First-principles data

With r²SCAN+rVV10, we obtain for ordered KIn0.5Al0.5Se2 [I-42m, No. 121] a shear modulus of elasticity of 18 GPa and an elastic modulus (E) of 45 GPa. Calculations on Nb2 Si1 [Fddd, No. 70] with r2SCAN yield a shear modulus of elasticity of 117 GPa and an elastic modulus (E) of 294 GPa. With r²SCAN+rVV10, we obtain for K1 Mo1 Te2 [P-1, No. 2] a shear modulus of elasticity of 30 GPa and an elastic modulus (E) of 74 GPa. With r²SCAN+rVV10, we obtain for Hg1 Ra1 Te2 [I4/mcm, No. 140] a shear modulus of elasticity of 22 GPa and an elastic modulus (E) of 54 GPa. With r2SCAN, we obtain for Ca6Y2O9 [P-31m] a shear modulus of elasticity of 70 GPa and an elastic modulus (E) of 172 GPa. With r2SCAN, we obtain for Si1 V2 W1 [P4_2/mmc, No. 131] a shear modulus of elasticity of 137 GPa and an elastic modulus (E) of 346 GPa. Calculations on HoIrPb [P-62m] with r2SCAN yield a shear modulus of elasticity of 48 GPa and an elastic modulus (E) of 127 GPa. With r²SCAN+U, we obtain for Cu1 O2 Y1 [P2_1/m, No. 11] a shear modulus of elasticity of 32 GPa and an elastic modulus (E) of 88 GPa. Calculations on ordered K0.5Na0.5GaTi2O6 [P2_1/m, No. 11] with r²SCAN+rVV10 yield a shear modulus of elasticity of 38 GPa and an elastic modulus (E) of 97 GPa. Calculations on O3 Sc1 Ti1 [R-3, No. 148] with r²SCAN+U yield a shear modulus of elasticity of 58 GPa and an elastic modulus (E) of 158 GPa. Calculations on Hf2Ga2N [P63/mmc] with r2SCAN yield a shear modulus of elasticity of 73 GPa and an elastic modulus (E) of 186 GPa. As measured, ZrO2 (baddeleyite, P21/c) has a shear modulus of 97 GPa. As measured, ZrO2 (phase not stated) has a Young's modulus of 200 GPa (ceramic, in tension). With r²SCAN+rVV10, we obtain for rutile-type ZrO2 a shear modulus of elasticity of 99 GPa and an elastic modulus (E) of 257 GPa.